First-principles data

Within r2SCAN, FrO$_6$Te$_2$ (space group R-3m, No. 166) is found to have a heat of formation of -1.27 eV per atom.
Within r2SCAN, Ga$_3$Ir$_2$Ti$_3$ (space group P-62m, No. 189) is found to have a heat of formation of -0.72 eV per atom.